r²SCAN gives HfSi2O6 [P42/mnm] a formation energy of -3.00 eV per atom.
r2SCAN+rVV10 gives rhombohedral perovskite cesium triiodogermanate a formation energy of -0.93 eV per atom.